First-principles data

* gallium arsenide, pair made of a Se-on-As substitution and H in an interstitial position, charge +1, spin 1/2, about C3v symmetry, nucleus: Se with 1 H at 1.76 Å and 3 Ga at 2.52 to 2.53 Å, part of the defect and with the most spin: PBEsol on HSE06 geometries (remark: this charge is never the stable one) atomic spin population (Voronoi partitioning) 0.313 electrons
* monoclinic ZrO2 [P21/c], C on O's site next to C on O's site, charge +1, spin 1/2, on the O site with 3 Zr at a mean 2.09 Å and the O site with 3 Zr at a mean 2.09 Å, about C1 symmetry, nucleus: Zr with 6 O at 2.06 to 2.22 Å and 1 C at 2.38 Å, 2.38 Å from the atom with the most spin: PBEsol on HSE06 geometries atomic spin population (Voronoi partitioning) 0.064 electrons
* HZO [Pc, monoclinic], pair made of a Sc-on-Hf substitution and a Ti-on-Hf substitution, polar orthorhombic phase, Hf and Zr in alternate (001) planes, charge 0, spin 1/2, about C1 symmetry, nucleus: Zr with 7 O at 2.02 to 2.29 Å, 2.28 Å from the atom with the most spin: r2SCAN on HSE06 geometries (remark: a lower, rearranged state exists) atomic spin population (Voronoi partitioning) -0.008 electrons
* 3C-silicon carbide, pair made of a B-on-C substitution and a P-on-Si substitution, 3C polytype, charge +1, spin 1/2, about Cs symmetry, nucleus: Si with 3 C at 1.87 to 1.90 Å and 1 B at 2.01 Å, 2.01 Å from the atom with the most spin, mean of 2 alike: r2SCAN on HSE06 geometries (remark: probably depends on the cell's size) atomic spin population (Voronoi partitioning) 0.054 electrons